Formula	Symmetry	System	Method	Remark	Result
silver hafnium telluride (Ag2HfTe3)	C2/m, No. 12	(40-1) surface, Te-terminated, with a half-occupied layer of Ag and Te beneath, from the bulk band edges	r2SCAN+rVV10	-	ionisation energy 5.0 eV
palladium phosphide (PdP3)	Im-3, No. 204	(110) surface, terminated by 2 P, with 2 Pd beneath and, on the other side, P-terminated, with 2 P beneath	r2SCAN	-	mean surface energy γ 0.73 J/m²; average tensile surface stress (τ11 + τ22)/2 1.0 N/m
mercury cadmium telluride (HgCd7Te8)	F-43m, No. 216	substitutional Li impurity at the Cd site (Li_Cd), Wyckoff position 24g (0.0, 0.25, 0.25)	r2SCAN+rVV10 with HSE06 band edges	-	charge-state transition level (0/-) referenced to the VBM 0.06 eV; charge-state transition level (0/-) under the CBM 1.22 eV
diamond-cubic Si	-	diffusion of interstitial Sn, charge state 0	CCSD(T) embedded in RPA+	In r2SCAN a form with the displaced host atom further from the guest, or the host further rearranged, lies up to 0.1 eV below the lowest compact form	3D migration barrier 0.60 eV